Calculated properties

1. BaAlBO3F2 (P-62c), +1.5% uniaxial strain along [0001], other dimensions held: WC effective mass of electrons 0.45 mₑ
2. SnGe3Si2N8 (Imm2): PBEsol volume 10 Å³ per atom